DFT results

Formula & Symmetry & Method & Incompressibility [GPa] \\
\hline
MgPd2Zn & P4/mmm & HSE06 & 121 \\